| formula | symmetry | case | functional | remark | surface energy γ [J/m²] |
|---|---|---|---|---|---|
| (111)-oriented Pd₂P surface | #225 | film 16.3 angstroms in thickness | BEEF-vdW | doubtful: it includes the strain energy of another functional's geometry | 0.74 |
| Cs2IrClBr5 | I4mm | (100) surface, 11.0 Å film | MACE-MPA-0 (machine-learned potential) | - | 0.08 |
| (010)-oriented Ru₂PtAl₃ surface | #65 | film 12.6 angstroms in thickness | r²SCAN+D3(BJ) | - | 2.98 |
| (100)-oriented Pt₂NiCu₃ surface | #12 | film 11.7 angstroms in thickness | EAM (force field) | - | 2.53 |
| (100)-oriented ordered In₀.₈Ga₀.₂P₀.₈Sb₀.₂ surface | #44 | film 4.2 angstroms in thickness | r²SCAN | - | 0.52 |
| (010)-oriented ordered InGa₀.₅Al₀.₅S₃ surface | #15 | film 7.8 angstroms in thickness | HSE06 | - | 0.25 |
| (110)-oriented Zr₃Fe₂Ir surface | #123 | film 4.5 angstroms in thickness | LDA | doubtful: it includes the strain energy of another functional's geometry | 2.17 |
| (11-20)-oriented La₂IrAg surface | #166 | film 12.6 angstroms in thickness | HSE06 | doubtful: it includes the strain energy of another functional's geometry | 0.89 |
| (001)-oriented FePSe surface | #14 | film 10.6 angstroms in thickness | LDA | doubtful: it includes the strain energy of another functional's geometry | 0.91 |
| (110)-oriented cubic CaAuBi surface | - | film 19.4 angstroms in thickness | LDA | doubtful: it includes the strain energy of another functional's geometry | 0.95 |
| Ta5Mo3 | C2/m | (010) surface, 8.0 Å film | PET-MAD-S 1.6 (machine-learned potential) | - | 3.27 |
| (100)-oriented FeSbSe surface | #14 | film 11.3 angstroms in thickness | LDA | doubtful: it includes the strain energy of another functional's geometry | 1.21 |
| (100)-oriented ZrNb₂VN₄ surface | #44 | film 5.9 angstroms in thickness | r²SCAN | - | 2.58 |
| (010)-oriented CsBiN surface | #12 | film 8.1 angstroms in thickness | r²SCAN+SOC | doubtful: the cell, or its vacuum, may be too small for this result | 0.18 |
| (100)-oriented Tl₂ZnSiTe₄ surface | #121 | film 4.2 angstroms in thickness | LDA | doubtful: it includes the strain energy of another functional's geometry | 0.32 |
| (001)-oriented Rh₅Pt₂ surface | #139 | film 13.4 angstroms in thickness | SOGGA | doubtful: it includes the strain energy of another functional's geometry | 2.19 |
| (110)-oriented Mg₂ZnN₂ surface | #139 | film 11.1 angstroms in thickness | HSE03 | doubtful: it includes the strain energy of another functional's geometry | 0.62 |
| (110)-oriented Mg₂Rh surface | #139 | film 6.7 angstroms in thickness | rVV10 | doubtful: it includes the strain energy of another functional's geometry | 1.40 |
| (100)-oriented Sr₃BiS₄ surface | #139 | film 6.0 angstroms in thickness | r²SCAN+SOC | doubtful: it includes the strain energy of another functional's geometry | 0.42 |
| (110)-oriented In₂PBi surface | #122 | film 6.7 angstroms in thickness | HISS+SOC | doubtful: it includes the strain energy of another functional's geometry | 0.52 |
| MgIrGe | P-62m | (10-10) surface, 17.1 Å film | SevenNet-0 (machine-learned potential) | - | 1.12 |
| K3F2Br | Immm | (100) surface, 8.5 Å film | SevenNet-0 (machine-learned potential) | - | 0.26 |
| Fe4Co3Pd | I4/mmm | (100) surface, 7.7 Å film | PBEsol | - | 2.52 |
| (001)-oriented ZrCoGe surface | #62 | film 10.7 angstroms in thickness | LDA | doubtful: it includes the strain energy of another functional's geometry | 2.71 |
| (100)-oriented Y₄CoAg surface | #15 | film 12.2 angstroms in thickness | HISS | doubtful: it includes the strain energy of another functional's geometry | 1.05 |
| (11-20)-oriented LiSn₃BiTe₅ surface | #160 | film 6.6 angstroms in thickness | r²SCAN | - | 0.37 |
| (110)-oriented half-Heusler MgPdSb surface | - | film 6.6 angstroms in thickness | PBEsol | - | 1.02 |
| (001)-oriented Y₃Ni surface | #62 | film 9.4 angstroms in thickness | r²SCAN | doubtful: it includes the strain energy of another functional's geometry | 1.25 |
| (010)-oriented ZrTaW₂C₄ surface | #11 | film 7.8 angstroms in thickness | HSE06 | doubtful: it includes the strain energy of another functional's geometry | 3.21 |
| (10-10)-oriented MgTi₂C surface | #194 | film 13.3 angstroms in thickness | PBEsol | - | 2.21 |
| (100)-oriented ScAl₂Si surface | #119 | film 5.8 angstroms in thickness | PBEsol | - | 1.42 |
| alpha-CsReO4 | I41/amd | (001) surface, 11.0 Å film | LDA | - | 0.23 |